DFT results

MACE-MPA-0 (machine-learned potential) gives Zr3Ba4Se10 (space group I4/mmm, No. 139) a shear modulus (Hill average) of 20.53 GPa, a Young's modulus (Hill average) of 54.27 GPa, an elastic constant C11 of 94.94 GPa, an elastic constant C12 of 27.20 GPa, an elastic constant C13 of 31.91 GPa and an elastic constant C33 of 85.25 GPa.
PET-OMAD-S (machine-learned potential) predicts that Pb3SSe2 (space group C2/m, No. 12) (Immm order) has a volume of 27.5 Å³/atom.
DFT-r2SCAN predicts that Ca2Au4GaGe3 (space group P-4m2) (-0.5% uniaxial strain along [001]) has a volume of 20.3 Å³/atom.
DFT-PBEsol gives NiY5S4 (space group I4/m, No. 87) an elastic constant C33 of 192.3 GPa, an elastic constant C44 of 35.91 GPa, a Poisson's ratio (Hill average) of 0.275, a longitudinal speed of sound in a polycrystal of 5.606 km/s, a transverse speed of sound in a polycrystal of 3.124 km/s and an elastic Debye temperature of 378.1 K.